rMS-RPBEl predicts that Y2VIr3 [R-3m] has a mean density of states in a window of roughly ±0.2 eV centred on E$_{F}$ of 0.576 states/eV per atom.
MACE-MPA-0 (machine-learned potential) predicts that ordered Mg$_{0.625}$Cd$_{0.125}$Zn$_{0.25}$O [P4/mmm] (at 10 GPa) has an average volume per atom of 9.9 Å³ per atom.
r2SCAN gives InAgS$_{2}$ [C2/m] a relative permittivity ε$_{r}$ (electronic contribution, averaged over directions) of 6.265 and a long-wavelength refractive index n$_{∞}$ averaged over polarisation directions of 2.503. When InAgS2 (chalcopyrite, I-42d) is measured, the refractive index is 2.5.
rSCAN predicts that BeMgGeSiAs$_{4}$ [I$\bar{4}$] (remark: doubtful: it includes the strain energy of another functional's geometry) has a heat of formation of -0.29 eV/atom.